SnSi4Ge5 in Imm2, no. 44 by SevenNet-0 (machine-learned potential) => polycrystalline shear modulus in the Voigt-Reuss-Hill approximation 25.28 GPa, isotropic Young's modulus in the Voigt–Reuss–Hill (VRH) scheme 66.86 GPa
InAlPBi in Pmm2, no. 25 by r2SCAN (remark: doubtful) => polycrystalline shear modulus in the Voigt-Reuss-Hill approximation 27.79 GPa, isotropic Young's modulus in the Voigt–Reuss–Hill (VRH) scheme 71.48 GPa, VRH Poisson's ratio 0.286, polycrystalline longitudinal sound velocity 4.088 km/s, transverse wave speed c_T in a polycrystalline solid 2.238 km/s, elastic Debye temperature θ_D 243.0 K
TiCu in R-3m, no. 166 by EAM (force field) (remark: doubtful: it relaxed to a cell whose proportions differ from the given one's by over 8%) => polycrystalline shear modulus in the Voigt-Reuss-Hill approximation 29.02 GPa, isotropic Young's modulus in the Voigt–Reuss–Hill (VRH) scheme 78.64 GPa, energy per atom referenced to the P-6m2 structure 7.71 meV atom⁻¹ [expt.: TiCu (amorphous): Young's modulus = 98.1 GPa]
calcite-type AlBO3 in R-3c, no. 167 by PET-OMat-S (machine-learned potential) => polycrystalline shear modulus in the Voigt-Reuss-Hill approximation 125.7 GPa, isotropic Young's modulus in the Voigt–Reuss–Hill (VRH) scheme 311.7 GPa, c11 471.4 GPa, c12 139.3 GPa, c13 86.00 GPa, c33 294.1 GPa